MnNi5 (Cmmm)
functional: HSE06
min. optical phonon freq. at Γ (imag. as negative): 113.0 cm^-1

Nb$_2$Pd$_3$ (Immm)
functional: HSEsol
V/N: 15.3 A^3/atom

YWO$_4$ (Cmmm)
functional: PBEsol
min. optical phonon freq. at Γ (imag. as negative): 47.96 cm^-1

Na$_2$TeBr$_4$I$_2$ (C2/m)
functional: r2SCAN
average Na-site bond length (5 nearest neighbors): 3.074 Å